{"formula": "SrVO3", "sg": "I4/mcm", "xc": "GW (G₀W₀@HSE06)", "calculated electronic band gap [eV]": 1.35}
{"formula": "BaPt2P2", "sg": "I4/mmm", "xc": "r2SCAN", "density of states at the Fermi level [per eV per atom]": 0.48}
{"formula": "CaPt2AlSi", "sg": "I-4m2", "xc": "r2SCAN", "absorption cross section per unit volume of a small sphere in water from 400 to 700 nm [μm²/μm³]": 28, "absorption cross section per unit volume of a small sphere in water from 700 to 1350 nm [μm²/μm³]": 3.6}
{"formula": "BaMgSn6", "sg": "P4/mmm", "xc": "r2SCAN", "density of states at the Fermi level with spin-orbit coupling [per eV per atom]": 0.56}
{"formula": "KTl3F6", "sg": "P2_1/c", "xc": "r2SCAN", "NN Tl–F separation [Å]": 2.17, "NN K–F separation [Å]": 2.60}
{"formula": "magnesium thioaluminate", "sg": "R-3m", "xc": "r²SCAN+rVV10", "principal EFG component Vzz at the Mg site [×10²¹ V/m²]": -0.14, "asymmetry parameter of the electric field gradient at Mg": 0.00, "Mg quadrupolar coupling magnitude [MHz]": 0.671, "highest ν_NQR(Mg) [MHz]": 0.201, "principal EFG component Vzz at the Al site [×10²¹ V/m²]": -2.60, "asymmetry parameter of the electric field gradient at Al": 0.00}
{"formula": "YAu2Zn5", "sg": "Immm", "xc": "r2SCAN", "C11 [GPa]": 100, "C12 [GPa]": 84.0, "C13 [GPa]": 84.9, "C22 [GPa]": 124, "C23 [GPa]": 88.1, "C33 [GPa]": 170}
{"formula": "CuB2S4O16", "sg": "P-1", "xc": "r2SCAN", "hole effective mass at 14° from the normal to the bc plane [m₀]": 8.2, "hole effective mass mh* at 38° from the (001) normal [m₀]": 20}
{"formula": "TiNbZn", "sg": "P4/nmm", "xc": "r2SCAN", "absorption cross section per unit volume of a small sphere in water from 400 to 700 nm [μm²/μm³]": 13, "absorption cross section per unit volume of a small sphere in water from 700 to 1350 nm [μm²/μm³]": 3.1}
{"formula": "Ta3In", "sg": "P4/mmm", "xc": "r2SCAN", "intensity reflection coefficient at 450 nm [%]": 52, "intensity reflection coefficient at 550 nm [%]": 49, "intensity reflection coefficient at 633 nm [%]": 54, "intensity reflection coefficient at 650 nm [%]": 55}
{"formula": "Rb2HfIBr5", "sg": "I4mm", "xc": "r²SCAN+rVV10", "ΔEf [eV/atom]": -1.78}
{"formula": "BaSr5Zn4", "sg": "P4/mmm", "xc": "r2SCAN", "remark": "metallic, and in good metals electrons carry most of the heat", "B/G": 1.42, "longitudinal sound velocity vL [km/s]": 3.16, "S-wave velocity VS [km/s]": 1.90, "Debye sound velocity vD [km/s]": 2.10, "characteristic Debye temperature Θ [K]": 192, "amorphous limit of the lattice thermal conductivity [W/(m K)]": 0.36}
{"formula": "C7H9N3O2", "sg": "P-1", "xc": "r²SCAN+rVV10", "E(VB) − E(VB−1) [eV]": 0.07}
{"formula": "Ba2SrNp3N8", "sg": "R3m", "xc": "r2SCAN", "number of 2p electrons per nitrogen atom in filled states": 3.9, "DOS-weighted average of E − E_VBM over occupied N 2p states [eV]": -1.98}
{"formula": "CaPt2Zn3", "sg": "P6/mmm", "xc": "r2SCAN", "Zn quadrupolar coupling magnitude [MHz]": 28.1, "highest ν_NQR(Zn) [MHz]": 8.13}
{"formula": "LaPd2Zn", "sg": "R-3m", "xc": "r2SCAN", "La 5d partial density of states at the Fermi level per eV per La atom": 0.71, "La 4f partial density of states at the Fermi level per eV per La atom": 0.072, "Pd 4d partial density of states at the Fermi level per eV per Pd atom": 0.15, "Zn 3d partial density of states at the Fermi level per eV per Zn atom": 0.012}
{"formula": "MnTaV2O8", "sg": "Cmmm", "xc": "HSE06", "calculated min. direct gap [eV]": 2.20, "calculated energy gap including spin-orbit interaction [eV]": 1.98}
{"formula": "KVO2(SO4)·H2O", "sg": "P212121", "xc": "r2SCAN", "principal EFG component Vzz at the K site [×10²¹ V/m²]": 0.75, "asymmetry parameter of the electric field gradient at K": 0.79, "K quadrupolar coupling magnitude [MHz]": 1.09, "highest ν_NQR(K) [MHz]": 0.600, "principal EFG component Vzz at the V site [×10²¹ V/m²]": -4.05, "asymmetry parameter of the electric field gradient at V": 0.54}
{"formula": "Mn2ZnN", "sg": "R3m", "xc": "r2SCAN", "N quadrupolar coupling magnitude [MHz]": 0.423, "highest ν_NQR(N) [MHz]": 0.420}
{"formula": "Rb4LuSbCl12", "sg": "P4/mmm", "xc": "r²SCAN+rVV10", "E(VB) − E(VB−1) [eV]": 0.01}
{"formula": "GdI2Cl", "sg": "C2/m", "xc": "r²SCAN+rVV10 shifted to the HSE06 gap", "optical absorption edge at 1 μm⁻¹ (direct transitions only) [eV]": 4.04, "calculated absorption onset energy minus bandgap [eV]": 0.29, "optical absorption edge at 10 μm⁻¹ (direct transitions only) [eV]": 4.96, "coefficient of direct absorption for 589 nm light [per μm]": 0.00, "η_max of an ideal 0.5 μm thick solar cell (direct transitions only) [%]": 0.0}
{"formula": "RuRhAl2", "sg": "P4/mmm", "xc": "r2SCAN", "L* (CIELAB colour)": 70, "CIE 1976 a* coordinate": -4, "b* (CIELAB color)": -2, "metric chroma C*ab": 5}
{"formula": "BaLa2Ag", "sg": "P4mm", "xc": "r2SCAN", "average volume per atom [Å³ per atom]": 37.8}
{"formula": "Sc3V3Ru10B4", "sg": "Amm2", "xc": "r2SCAN", "ΔEf [eV/atom]": -0.58}